Q: What does r²SCAN give for an O atom (bonded to 2 In and 1 Ga; 3.77 Å from the defect) at interstitial H (charge +1; as a hydroxyl; nearest metals Ga at 2.5 Å, In at 2.7 Å, Zn at 2.8 Å, Ga at 3.1 Å and In at 3.1 Å) in amorphous oxide with a metal composition of In:Ga:Zn = 3:2:1 (remark: not checked against measurements; a learned potential made the glass; includes a lasting rearrangement of the glass; without the cell's charged background, about 0.2 eV higher per unit of positive charge; with the core hole its sign may differ)?
A: The initial-state O 1s binding energy relative to the average for oxygen in the defect-free film is 0.56 eV and the initial-state ΔBE(O 1s) vs. the same atom without the defect is 0.48 eV.